Calculated properties

Formula, System, Theory, Remark, IAO-derived net atomic charge q(In) in the ground state [e]
amorphous Al2O3 on amorphous InGaZnO4, In atom (bonded to 6 O at 2.05 to 2.38 Å; 3.5 Å into the amorphous InGaZnO4 from the interface) in a stack, hybrid DFT (HSE06), one small model of the interface, 1.18
bilayer of a-HfO₂ on top of a-InGaZnO₄, In atom (bonded to 5 O at 2.09 to 2.21 Å; 2.5 Å from the defect's centre; 3.7 Å into the amorphous InGaZnO4 from the interface) at interstitial H (charge +1; 5.8 Å into the amorphous InGaZnO4 from the interface) in a stack, hybrid DFT (HSE06), one small model of the interface; includes a wider rearrangement of the stack, 1.25
As-terminated In₀.₅Ga₀.₅As(001)/Al₂O₃ heterostructure, In atom (bonded to 4 As at 2.58 to 2.84 Å; 2.3 Å into the In0.5Ga0.5As from the interface) in a stack, hybrid DFT (HSE06), one small model of the interface; the alloy is an ordered stand-in, 0.27
bilayer of a-HfO₂ on top of a-In₂O₃, In atom (bonded to 6 O at 2.11 to 2.26 Å; 0.3 Å into the amorphous HfO2 from the interface) in a stack, hybrid DFT (HSE06), one small model of the interface, 1.21
fully strained In₀.₅Ga₀.₅As epilayer on InP(001), In atom (bonded to 4 As at 2.62 to 2.63 Å; 2.2 Å into the In0.5Ga0.5As from the interface) in a stack, hybrid DFT (HSE06), one small model of the interface; the alloy is an ordered stand-in, 0.25
bilayer of a-SiO₂ on top of a-InGaZnO₄, In atom (bonded to 5 O at 1.98 to 2.43 Å; 3.3 Å from the defect's centre; 0.7 Å into the amorphous SiO2 from the interface) at an O vacancy (charge 0; 1.3 Å into the amorphous InGaZnO4 from the interface) in a stack, hybrid DFT (HSE06), one small model of the interface; includes a wider rearrangement of the stack, 1.33
amorphous Al2O3 on amorphous InGa3Zn2O8, In atom (bonded to 5 O at 2.03 to 2.31 Å; 3.1 Å from the defect's centre; 2.4 Å into the amorphous InGa3Zn2O8 from the interface) at an O vacancy with added 2 H (charge +4; 0.7 Å into the amorphous InGa3Zn2O8 from the interface) in a stack, hybrid DFT (HSE06), one small model of the interface; includes a wider rearrangement of the stack; the passivant doesn't stay bonded at the defect, 1.28
amorphous Al2O3 on amorphous In3GaZn2O8, In atom (bonded to 5 O at 2.10 to 2.25 Å; 0.7 Å into the amorphous In3GaZn2O8 from the interface) in a stack, hybrid DFT (HSE06), one small model of the interface, 1.23
bilayer of a-HfO₂ on top of a-In₃GaZn₂O₈, In atom (bonded to 6 O at 2.16 to 2.29 Å; 1.8 Å into the amorphous In3GaZn2O8 from the interface) in a stack, hybrid DFT (HSE06), one small model of the interface, 1.17
In-terminated InAs(001)/HfO₂ heterostructure, In atom (bonded to 2 O at 2.02 to 2.17 Å and 2 As at 2.65 to 2.69 Å; 0.5 Å into the InAs from the interface) in a stack, hybrid DFT (HSE06), one small model of the interface, 0.83